According to transition-state theory on r2SCAN+rVV10, the reaction O-H* + Hf(OtBu)4 → O-Hf(OtBu)3* + tBuOH (Hf(OtBu)4 = tetrakis(tert-butoxo)hafnium) on amorphous HfO₂ film surface with an areal OH density of 6.7/nm² (supercell area 2.39 nm², p_gas = 10 Pa) (remark: not checked against measurements; includes a surface proton's move; one patch of a glass that a learned potential made) has a −k_B d ln k_des/d(1/T) of the gaseous product at 250 °C of 0.71 eV, a log10 of the pre-exponential of the product desorption step in s⁻¹ at 250 °C of 19.1 and a log10 of the desorption rate constant of the gaseous product in s⁻¹ at 250 °C of 12.2.

At the r2SCAN+rVV10 level, a 4-layer stack of BN in Ab Bc Ca Bc stacking (sites labeled bottom to top, uppercase for anions and lowercase for cations) (remark: not checked against measurements) shows a valence-band maximum (VBM) at K vs. vacuum above the slab of -5.970 eV, a layer-resolved VBM weight (layer 1, numbered bottom to top) of 100 %, a layer-resolved VBM weight (layer 2, numbered bottom to top) of 0.00 %, a layer-resolved VBM weight (layer 3, numbered bottom to top) of 0.00 %, a layer-resolved VBM weight (layer 4, numbered bottom to top) of 0.00 % and an energy of the conduction band bottom at M with the top-side vacuum level set to zero of -1.183 eV.

At the optB88-vdW//rev-vdW-DF2 level, adsorbed layer of F atoms on Pt(111) (cell cross-section 1.29 nm^2) shows an integral formation energy per adsorbate at 14.8 nm⁻², referred to gaseous F₂ of -1.74 eV, an integral formation energy per adsorbate at 17.1 nm⁻², referred to gaseous F₂ of -1.45 eV and an integral formation energy per adsorbate at 17.9 nm⁻², referred to gaseous F₂ of -1.35 eV.

At the LDA level, the polar Pca2₁ phase of Hf₀.₅Zr₀.₅O₂ with 6.25 cat.% Ce (fully relaxed (zero stress), one Hf₁₅Zr₁₅Ce₂O₆₄ SQS realization, single ferroelectric domain, Voigt axes 1 ∥ long lattice vector and 3 ∥ P counted from fluorite) (remark: not checked against measurements) shows a stiffness coefficient C44 of 88 GPa, a stiffness coefficient C55 of 92 GPa and a stiffness coefficient C66 of 129 GPa.

According to scalar-relativistic LDA, the V + La system (two neutral atoms in free space) (lowest-energy state found, with respect to the isolated atoms) (remark: not checked against measurements) has an E_int at R = 0.7 Å of 615.9 eV, an E_int at R = 0.8 Å of 381.3 eV, an E_int at R = 0.9 Å of 236.2 eV, an E_int at R = 1 Å of 144.2 eV, an E_int at R = 1.1 Å of 89.85 eV and an E_int at R = 1.2 Å of 56.60 eV.

According to r2SCAN, one additional Cu atom in normal-density a-SiO₂ (bond-switching model) (+1 charge state, average over supercells) (remark: the glass is a bond-switching model) has a Q_Bader(Cu) at the saddle point of the migration path of 0.77 e, a total magnetisation at the diffusion saddle point of 0 μ_B, a nearest-neighbor distance of Cu at the transition state of migration of 2.06 Å and an elastic strain energy of the glass network at the migration transition state of 0.48 eV.

At the r2SCAN level, WSi2 (space group I4/mmm) (C11b structure, in shear on (013) along [100], other stresses relaxed) shows a shortest W–Si bond length at peak stress among bonds present in the unstrained crystal of 2.48 Å, a maximum W–Si bond length at peak stress (bonds as defined in the unstrained crystal) of 2.97 Å, a shortest interatomic distance d(Si–Si) at the highest stress for pairs that were neighbours before straining of 2.44 Å and a longest Si–Si bond length at peak stress (bonds as defined in the unstrained crystal) of 2.83 Å.

At the r2SCAN+rVV10 level, the reaction O-H* + O-SiH2I* → (O)2SiH2* + HI (later ligand exchange; following O-H* + SiH2I2 → O-SiH2I* + HI; the grafted Si is bonded to one O of the surface) on amorphous SiO2 with 4.1 OH per nm² (1.45 nm² cell) (remark: one patch of a glass that a learned potential made) shows a Si-O bond length of the newly formed bond in the product of 1.65 Å and a H-O bond length of the newly formed bond in the product of 0.97 Å.

According to rev-vdW-DF2, gaseous ZrCl4 in the saturated vapor over solid ZrCl4 (chain structure, space group P2/c, 2 formula units per primitive cell) (remark: this method missed its lab check on differences between like compounds; melting and decomposition are ignored; this functional's sublimation energies depend on the pseudopotentials) has a vapour-phase mole fraction at the temperature where the vapour pressure reaches 1 Torr of 1.

At the HSE06 on r2SCAN geometries level, an O atom (bonded to 1 In and 2 Ga at 1.84 to 2.14 Å) in amorphous In-Ga-Zn oxide (In:Ga:Zn = 2:2:1) (defect-free, quenched sample 4) (remark: such values missed their lab check; a learned potential made the glass) shows a ¹⁷O C_Q of 5.72 MHz.

According to r2SCAN, layered hexagonal (held flat) AlN with Zn on 4.17% of the cation sites and Ta on 2.08% of the cation sites (stress-free, one quasi-random Al45Zn2TaN48 cell) (remark: not checked against measurements) has an energy difference from the wurtzite phase, E − E_wurtzite of 218.6 meV per formula unit.

According to r2SCAN+SOC, LuRu (space group Pm-3m) (remark: not checked against measurements) has a spin-summed Fermi surface area of 43.5 Å⁻², an average carrier speed at the Fermi level of 7.52 ×10⁵ m/s and an electronic density of states at the Fermi energy, N(E_F) of 0.803 states/(eV atom).

According to a collision-limit estimate on CCSD(T)//PBE0-D3(BJ), the gas-phase reaction Si(NMe2)3(OH) → Si(NMe2)3 + OH (remark: not checked against measurements) has an upper-limit estimate of log10(k_∞ / s⁻¹) at T = 200 °C of -43.0, an upper-limit estimate of log10(k_∞ / s⁻¹) at T = 300 °C of -32.2 and an upper-limit estimate of log10(k_∞ / s⁻¹) at T = 400 °C of -24.7.

According to r2SCAN+rVV10 + transition-state theory with a kT/h prefactor, three-coordinated Si defect (2 × Si, 1 × O neighbors) near the interface of Si(001) with Al₂O₃ (0.6 Å into the Si from interface 1, the upper (001) face of Si against Al2O3, total charge 0, reaction: Si-H + HF → Si-F + H2) (remark: one path at one site in one model; not checked against measurements) has a log10(k_forward [s⁻¹]), ZPE included, at 125 °C of -6.6, a log10(k_forward [s⁻¹]), ZPE included, at 400 °C of 1.6, a log10(k_reverse [s⁻¹]) at 125 °C, incl. ZPE of -5.1 and a log10(k_reverse [s⁻¹]) at 400 °C, incl. ZPE of 2.5.

At the LAK on r2SCAN geometries level, an O atom (bonded to 2 In and 1 Zn; to 2 In and 2 Zn without the defect; 3.62 Å from the defect) at an O vacancy holding two H (charge +2; as one H on metal and a hydroxyl; the missing O was bonded to 1 In, 1 Ga and 2 Zn; nearest metals Zn at 1.8 Å, Zn at 2.0 Å, Ga at 2.2 Å, In at 2.9 Å and Zn at 3.3 Å) in amorphous In-Ga-Zn-O (In:Ga:Zn = 2:1:2) (remark: such values missed their lab check; a learned potential made the glass) shows a ¹⁷O C_Q of 4.42 MHz.

At the PBEsol level, perovskite BaTiO₃ with 7 Ti replaced by Hf in a supercell of 8 formula units (one quasi-random supercell, stress: none, space group: P4/m, pseudocubic axes: a ≤ b ≤ c) (remark: not checked against measurements; its symmetry isn't settled) shows a lattice parameter a of 4.136 Å, a b lattice parameter of 4.136 Å, a c lattice parameter of 4.138 Å, a unit-cell volume per formula unit (V/Z) of 70.79 Å3 and a mean metal–anion–metal bridging angle between octahedra of 178.3 deg.